Compound & Case & Functional & Remark & gas pressure at 25 °C as log₁₀(p/bar) & gas pressure at 100 °C as log₁₀(p/bar) & gas pressure at 400 °C as log₁₀(p/bar) \\
\hline
an extra O atom in amorphous WSi2 & mean over cells, most stable site half filled in equilibrium with ideal triplet O2 gas & PBEsol on rescaled r2SCAN geometries & not checked against measurements; the glass itself settled at a site, which makes this unsure; a learned potential made the glass & -86.7 & -67.4 & -33.2 \\
an extra H atom in amorphous Ta4N5 & mean over cells, most stable site half filled in equilibrium with ideal H2 gas & RPBE on rescaled r2SCAN geometries & not checked against measurements; a learned potential made the glass & 3.9 & 4.5 & 5.6 \\
excess fluorine atom in a-WSi$_{2}$ & mean over cells, most stable site half filled in equilibrium with ideal F2 gas & r2SCAN & not checked against measurements; a cell of the glass isn't fully settled; a most stable site has a host atom moved to another place, and a lower one may have been missed; a learned potential made the glass & -79.3 & -61.7 & -30.5 \\
excess hydrogen atom in a-WN & mean over cells, most stable site half filled in equilibrium with ideal H2 gas & r2SCAN & not checked against measurements; a learned potential made the glass & -0.7 & 0.8 & 3.6 \\
excess fluorine atom in a-Ta$_{4}$N$_{5}$ & mean over cells, most stable site half filled in equilibrium with ideal F2 gas & r2SCAN & not checked against measurements; a most stable site has a host atom moved to another place, and a lower one may have been missed; a learned potential made the glass & -141.3 & -111.2 & -57.9 \\
excess oxygen atom in a-Ir$_{45}$Ta$_{55}$ & mean over cells, most stable site half filled in equilibrium with ideal triplet O2 gas & PBEsol on rescaled r2SCAN geometries & not checked against measurements; a site's energy may be too low, if the glass itself settled; a learned potential made the glass & -109.6 & -85.6 & -43.3 \\
an extra H atom in amorphous Ti42Si8N50 & mean over cells, most stable site half filled in equilibrium with ideal H2 gas & RPBE on rescaled r2SCAN geometries & not checked against measurements; the glass itself settled at a site, which makes this unsure; a learned potential made the glass & -6.2 & -3.6 & 1.1 \\
an extra O atom in amorphous Ti42Si8N50 & mean over cells, most stable site half filled in equilibrium with ideal triplet O2 gas & RPBE on rescaled r2SCAN geometries & not checked against measurements; a learned potential made the glass & -123.4 & -96.7 & -49.4 \\
excess chlorine atom in a-Ti$_{35}$Si$_{22}$N$_{43}$ & mean over cells, most stable site half filled in equilibrium with ideal Cl2 gas & r2SCAN & not checked against measurements; a most stable site has a host atom moved to another place, and a lower one may have been missed; the glass itself settled at a site, which makes this unsure; a learned potential made the glass & -43.3 & -32.8 & -14.3 \\